Q: What does r2SCAN+rVV10//rev-vdW-DF2 give for H2O(ads) → OH(ads) + H(ads) on Ru(0001) with 1.3 nm⁻² of preadsorbed 2,4-dimethylpentadienyl (1.59 nm² cell, dmpd: 2,4-dimethylpentadienyl) (remark: the same calculation in rev-vdW-DF2 missed its lab check on clean surfaces' barriers; any barrier to entering the layer is left out)?
A: The Ea,app (from the gas-phase reactant) is 0.02 eV.

Q: What does rev-vdW-DF2 give for *CH3CH2I → *CH2CH2I + *H on Mo(110) predosed with oxygen to 10.7 atoms nm⁻² (lateral cell area: 1.12 nm²) (remark: this method missed its lab check on clean surfaces' barriers; the layer has a lower arrangement that the search missed; the barrier may be too high, as the path starts above the reactants' lowest state; the layer rearranges into a higher form than its reference, and a lower one may exist; any barrier to entering the layer is left out; further bonds break past the saddle)?
A: The Ea,app (from the gas-phase reactant) is -0.05 eV.